First-principles data

Calculations on Cd2Co3O8 in P-1 with r2SCAN+U yield a Curie Weiss temperature of -3.5 K. With DFT-r2SCAN, we obtain for Cr12Al17 in I-43m (remark: With all its spins parallel, the crystal lies 166 meV per spin above this order in r2SCAN, which is far less than in the model. So its spins don't follow the model, and none of these values can be relied on) a Curie Weiss temperature of -2300 K. Calculations on RaGdAgS3 in C2/m with r2SCAN+rVV10 yield a Curie Weiss temperature of -12 K. Calculations on AcMnO4 in I41/amd with r2SCAN+U yield a Curie Weiss temperature of -18 K.